First-principles data

* HfTa2O7 (Pnna, #52): r2SCAN electronic contribution to the dielectric constant 4.86, frequency of the lowest-lying optic mode at the zone centre 30 1/cm, highest zone-centre vibrational frequency including the LO shift 987 1/cm, mean infrared-active phonon frequency 200 1/cm, minimum principal static dielectric constant ε_s,min 23.7
* CaCd2(O2)3 (Pbca): r²SCAN0 electronic contribution to the dielectric constant 3.16, frequency of the lowest-lying optic mode at the zone centre 47 1/cm, highest zone-centre vibrational frequency including the LO shift 973 1/cm